{"compound": "r-BS", "space_group": "R-3m", "method": "r2SCAN+rVV10", "averaged B self-IFC [N/m]": 308, "averaged S self-IFC [N/m]": 264}
{"compound": "NiCr2TiO6", "space_group": "R3", "method": "r2SCAN+U", "averaged Ni self-IFC [N/m]": 199, "averaged Cr self-IFC [N/m]": 349, "averaged Ti self-IFC [N/m]": 347, "averaged O self-IFC [N/m]": 229}
{"compound": "ZnAlON", "space_group": "Pmc21", "method": "r²SCAN", "averaged Zn self-IFC [N/m]": 163, "averaged Al self-IFC [N/m]": 377, "averaged O self-IFC [N/m]": 234, "averaged N self-IFC [N/m]": 330}
{"compound": "MnGe2O6", "space_group": "P4_2/mnm", "method": "r2SCAN+U", "averaged Mn self-IFC [N/m]": 486, "averaged Ge self-IFC [N/m]": 407, "averaged O self-IFC [N/m]": 290}
{"compound": "Eu2BrClF2", "space_group": "P4mm", "method": "r²SCAN", "averaged Eu self-IFC [N/m]": 99, "averaged Br self-IFC [N/m]": 60, "averaged Cl self-IFC [N/m]": 46, "averaged F self-IFC [N/m]": 74}
{"compound": "Cu2HgSnTe4", "space_group": "I-42m", "method": "r2SCAN+rVV10", "averaged Cu self-IFC [N/m]": 67, "averaged Hg self-IFC [N/m]": 62, "averaged Sn self-IFC [N/m]": 140, "averaged Te self-IFC [N/m]": 116}
{"compound": "K4GeO4", "space_group": "P-1", "method": "r²SCAN", "averaged K self-IFC [N/m]": 50, "averaged Ge self-IFC [N/m]": 552, "averaged O self-IFC [N/m]": 177}
{"compound": "ZnBeS2", "space_group": "Pna2_1", "method": "r²SCAN", "averaged Zn self-IFC [N/m]": 119, "averaged Be self-IFC [N/m]": 134, "averaged S self-IFC [N/m]": 175}
{"compound": "CaMg3O4", "space_group": "Cmmm", "method": "r²SCAN", "averaged Ca self-IFC [N/m]": 241, "averaged Mg self-IFC [N/m]": 153, "averaged O self-IFC [N/m]": 172}
{"compound": "Ba3Sb2O6", "space_group": "P-1", "method": "r²SCAN", "averaged Ba self-IFC [N/m]": 93, "averaged Sb self-IFC [N/m]": 395, "averaged O self-IFC [N/m]": 152}
{"compound": "Ba2VN3", "space_group": "Cmce", "method": "r²SCAN", "averaged Ba self-IFC [N/m]": 90, "averaged V self-IFC [N/m]": 596, "averaged N self-IFC [N/m]": 196}
{"compound": "SrCa(O2)2", "space_group": "C2", "method": "r²SCAN", "averaged Sr self-IFC [N/m]": 147, "averaged Ca self-IFC [N/m]": 129, "averaged O self-IFC [N/m]": 182}